O1-NiO₂ (+1.5% biaxial strain parallel to (0001)) was studied in PET-OMAD-S+D3(BJ) (machine-learned potential) (remark: without LO-TO splitting), where its highest Γ-point phonon frequency equals 625 cm^-1.
Within PBE, Ho2CoIn8 in P4/mmm is found to have a unit cell dimension a of 4.596 Å and a c-axis length of 12.17 Å.
Ru₃WO₈ in No. 47 (-0.5% biaxial strain parallel to (001)) was studied in r²SCAN, where its longest Ru bond length in the first coordination shell equals 2.008 Å and its strain perpendicular to the (001) plane equals 0.274 %.
Pt3PdSiGe3 in Pm was studied in r²SCAN, where its V/N equals 16.0 Å³ per atom.
Within PBE+D3(BJ), ScSbS3 in C2/m is found to have a V/N of 20.8 Å³ per atom.
SnGe₃Te₄ in No. 6 was studied in PBEsol (remark: doubtful: the gap is so narrow that the bands may be inverted), where its direction-averaged hole mass mh (harmonic mean) equals 0.085 m0.
Within PW91, InScO₃ in No. 161 is found to have a calculated band gap Eg of 2.53 eV.
Within r²SCAN, SiGe in No. 40 (uniaxially strained by +0.8% along [100]) is found to have a V/N of 21.4 Å³ per atom.
Within MACE-MPA-0 (machine-learned potential), SnHfCd₂O₆ in No. 123 is found to have a ΔEf of -1.85 eV/atom.
Cd2ZnTe3 in Cc was studied in PBEsol, where its V/N equals 31.9 Å³ per atom.
InScYN₃ in No. 107 was studied in rev-vdW-DF2 (remark: doubtful), where its electron band mass equals 0.30 m0.
GaInNSb in No. 156 was studied in PBE+D4, where its V/N equals 21.9 Å³ per atom.
Within PBEsol, Pb₈CdNi in No. 21 is found to have a V/N of 27.7 Å³ per atom.
Within WC, CdPb₅S₆ in No. 12 (remark: doubtful: it includes the strain energy of another functional's geometry) is found to have a ΔEf of -0.61 eV/atom.
Within PET-OMat-S (machine-learned potential), Cu₆Na₃K₃As₄ in No. 8 (remark: without LO-TO splitting) is found to have a highest Γ-point phonon frequency of 287 cm^-1.
Within GFN1-xTB (tight binding), a 2D form of MoSSe (biaxial strain ε∥ = +2%) is found to have a calculated Eg (direct) of 1.156 eV.
A 2D form of Tl₄O₃ (biaxial strain ε∥ = +1%) was studied in LDA, where its electron affinity (EA) equals 3.93 eV.
Ag2In2GeS6 in Cc (+1.12% shear strain between [010] and [001]) was studied in HSEsol, where its calculated band gap Eg equals 1.85 eV. As measured, unstrained Ag2In2GeS6 (Cc) has an optical gap of 1.96 eV (single crystal, 300 K, at fixed absorption level 300 cm-1, optical transmission).
CuPt in No. 123 (at a pressure of 3 GPa) was studied in PBEsol, where its lowest optical-branch frequency at the BZ center (negative for an imaginary mode) equals 174.7 cm^-1.
Within PBE, Li6BiAs in P4/mmm is found to have a calculated band gap Eg of 0.48 eV.
PdIn in P-3m1 was studied in r²SCAN, where its density of states within about 0.2 eV of the Fermi energy equals 0.376 states/eV per atom.
MoW₂S₅Se in No. 8 was studied in GFN1-xTB (tight binding), where its electron band mass equals 0.97 m0.
Al₃PAsSb in No. 156 was studied in PET-OMAD-S+D3(BJ) (machine-learned potential), where its bulk elastic modulus equals 69 GPa.
Cd₃ZnSn₂SSe₅ in No. 156 was studied in RPBE, where its V/N equals 32.1 Å³ per atom.